[r2SCAN meta-GGA] Zr3WC4 [P63/mmc], (10-12) surface (remark: perhaps lowered by a distortion): E_surf = 2.6 J/m2
[DFT (PBEsol)] Pt2GeSi [P21/m], (001) surface: E_surf = 1.1 J/m2